{"compound": "MoW4TaN6", "space_group": "P-6m2", "system": "under biaxial strain of -1.5% in the (11-20) plane", "method": "DFT (PBEsol)", "volume [Å³/atom]": 9.9}
{"compound": "C6H4F8N2O6", "space_group": "P-1", "system": "at a pressure of 2 GPa", "method": "HSE06+D3", "longest distance from H to its first shell of neighbours [Å]": 1.090, "change in volume [%]": -10.76}
{"compound": "MgGeP2", "space_group": "I-42d", "system": "under biaxial strain of +1% in the (001) plane", "method": "DFT (PBEsol)", "volume [Å³/atom]": 22.0}
{"compound": "TiW2S6", "space_group": "P-6m2", "method": "HSE06+D3(BJ)", "density of states within about 0.2 eV of the Fermi level [states/eV per atom]": 0.101}
{"compound": "B4SbAs3", "space_group": "P-43m", "method": "DFT (PBEsol)", "shear modulus (Hill average) [GPa]": 112.8, "Young's modulus (Hill average) [GPa]": 262.1, "elastic constant C11 [GPa]": 247.9, "elastic constant C12 [GPa]": 69.79, "elastic constant C44 [GPa]": 132.1}
{"compound": "Al4AgIrSc2", "space_group": "Amm2", "system": "under biaxial strain of -0.5% in the (010) plane", "method": "r2SCAN meta-GGA", "theoretical band gap [eV]": 0.00}
{"compound": "ScInN2", "space_group": "P3m1", "method": "DFT-LDA", "remark": "doubtful: it includes the strain energy of another functional's geometry", "energy relative to the P-3m1 order with 50% unlike pairs [meV/atom]": 4.292}
{"compound": "LuIBr", "space_group": "P21/m", "method": "rVV10", "density of states within about 0.2 eV of the Fermi level [states/eV per atom]": 0.666}
{"compound": "HfO", "space_group": "P-62m", "system": "under uniaxial strain of -2% in the [11-20] direction", "method": "r2SCAN meta-GGA", "mean transverse strain [%]": 0.489}
{"compound": "Mn2GeAl", "space_group": "P4/mmm", "method": "PBEsol+SOC", "theoretical band gap [eV]": 0.00}
{"compound": "chalcopyrite SnZnAs2", "system": "under biaxial strain of +0.75% in the (001) plane", "method": "HSE06 hybrid DFT", "theoretical band gap [eV]": 0.62, "experiment": "unstrained SnZnAs2 (I-42d): band gap 0.67 eV"}
{"compound": "InCuRbF6", "space_group": "P-31m", "method": "SevenNet-0 (machine-learned potential)", "transverse speed of sound in a polycrystal [km/s]": 1.396, "elastic Debye temperature [K]": 175.6}